Computed values

Formula; Symmetry; Case; Method; Remark; Result
PbCaS2; R-3m; -; DFT (PBEsol); -; static dielectric constant 26.6
Rb4ZnP2; R-3m; -; HSE06 hybrid DFT; -; "calculated minimum direct band gap 1.521 eV; hole eff. mass (directional harmonic avg.) 1.942 m₀; isotropic shear modulus μ (Hill approximation) 7.32 GPa; aggregate Young's modulus Y (VRH) 19.00 GPa; C11 27.63 GPa; C12 10.11 GPa"
orthorhombic SrO2; Cmcm, #63; -; r2SCAN meta-GGA; -; static dielectric constant 6.4
Sr2BiBr; R-3m; -; r2SCAN meta-GGA; -; max. Γ phonon freq. (computed cell) 133.0 cm^-1
Ruddlesden-Popper Ba2ZrO4; -; -; r2SCAN meta-GGA; doubtful; lattice thermal conductivity parallel to c (300 K) 3.126 W/mK
chalcostibite CuSbS2; -; +3.6% uniaxial deformation along [100], cell otherwise fixed; DFT (PBEsol); -; minimum optical phonon frequency ω_min at the Γ point (imaginary modes negative) 34.22 cm^-1
rhombohedral Lu2GaTe; R-3m, #166; -; DFT (PBEsol); -; electron-phonon resistivity at 300 K 35.7 μΩ·cm
Na2YSbSe4; P2/m; -; MACE-MPA-0+D3(BJ) (machine-learned potential); -; mean atomic volume 24.8 Å³ per atom